{"compound": "gallium mononitride", "space_group": "P63mc", "system": "wurtzite-type, compressed along [2-1-10] with transverse and shear stresses relaxed to zero", "method": "HSE06 on r2SCAN geometries", "remark": "past the first instability in r2SCAN; on a coarse k-mesh that may miss the band edges", "bandgap at the r2SCAN peak stress [eV]": 0.00}